Computed values

Formula & Space group & System & Theory & Density of states within about 0.2 eV of the Fermi level [states/eV per atom] \\
\hline
MgIn3 & I4/mmm & (100) surface, 4.6 Å film & PBE+D3(BJ) & 0.625 \\
Ti2HfCN2(010) & Immm & film thickness 8.9 Å & DFT-LDA & 0.321 \\